First-principles data

1. Hf5CN4 in #166, He_i defect: DFT (r2SCAN) binding energy (BE) of one additional He atom -4.23 eV, ΔV_rel(He_i) 5.4 Å3, change in total magnetic moment of the cell on adding one He atom 0.00 μ_B
2. Na4TaN3 in #73: DFT (r2SCAN) ΔEf -0.63 eV per atom
3. dizinc stannate (Zn2SnO4) in #91: hybrid DFT (HSE06) calculated VBM–CBM gap 3.29 eV
4. beryllium perrhenate (BeRe2O8) in #115, no spin: DFT (r2SCAN) mass density 3.07 g/cm³, atomisation energy per atom 5.65 eV per atom
5. ZnGaAlS4 in I-4, (101) surface: DFT (r2SCAN) γ_surf 0.73 J m⁻²
6. Ba2CoTeO6 in #12: r2SCAN+U mass density 6.63 g/cm³, energy relative to competing phases -52 meV per atom
7. Ca3Ni4Ge4 in #217, (310) slab: the study of a molecule's splitting in DFT (r2SCAN, on a path from the gas that only a learned potential relaxed) (remark: on the NiGe side of (310)) ΔE‡_diss from H2(g) (r²SCAN) 0 eV
8. Sc4O5 in #87: DFT (r2SCAN) net spin moment 0.00 μ_B/atom